| Formula | Symmetry | System | Method | Remark | Result | experiment |
|---|---|---|---|---|---|---|
| Mg3ZnO4 | Pm-3m | - | HSE12 | - | computed smallest direct gap 5.829 eV | - |
| wurtzite BAs | P63mc | - | GFN1-xTB (tight binding) | - | computed smallest direct gap 2.582 eV | BAs (F-43m): smallest direct gap 4.12 eV (298 K, ellipsometry) |
| SSe₂TeZn₄ | Pmm2 | - | DFT-PBEsol | - | computed smallest direct gap 1.026 eV | - |
| zinc-blende ZnS | F-43m | - | DFT-HSE06 | - | computed smallest direct gap 3.397 eV | band gap 3.67 eV (sphalerite) |
| Ga3Al2P2Sb3 | R3m | +2.25% shear strain between [11-20] and [1-100] | HISS | - | computed smallest direct gap 1.051 eV; energy relative to the unstrained cell 1.919 meV/atom; shear stress 1.096 GPa | - |
| GeMg₆O₈ | Fm3̄m | -1.5% biaxial strain in the (001) plane | r2SCAN0 | - | computed smallest direct gap 7.488 eV | - |
| MgS₂SeZn₂ | I4̄m2 | - | DD-r2SCANH | - | computed smallest direct gap 3.695 eV | - |
| NaLiBe2Sb2 | P-3m1 | +2.4% uniaxial strain along [11-20] | evGW0@r2SCAN | - | computed smallest direct gap 2.096 eV | - |
| As2OSeS | P1 | - | DFT-HSE06 | doubtful: the cells may differ in a second way, such as a distortion that only some of them made, so their differences needn't come from the stated change | computed smallest direct gap 2.560 eV | - |
| BeSe₃Te₂Zn₄ | Imm2 | - | vdW-DF-cx | - | computed smallest direct gap 1.168 eV | - |
| H₂HfSe | R3m | -2.25% biaxial strain in the (0001) plane, other dimensions held | GW (G0W0@HSE06) | - | computed smallest direct gap 1.618 eV | - |
| Cl₅Rb₂STa | I4mm | - | PBEsol+SOC | - | computed smallest direct gap 2.122 eV | - |
| AgHg2BSe4 | I-4 | +1.6% biaxial strain in the (001) plane, other dimensions held | LC-ωPBE | - | computed smallest direct gap 4.907 eV | - |
| AlAs₄In₃ | P3m1 | - | DFT-HSE06 | - | computed smallest direct gap 0.812 eV | - |
| Sr2CdO2ClBr | I4mm | on the lattice of Sr2ZnO2ClBr | DFT-HSE06 | - | computed smallest direct gap 3.100 eV | - |
| Ag2YGaSe4 | I-4 | - | DFT-HSE06 | - | computed smallest direct gap 2.318 eV | - |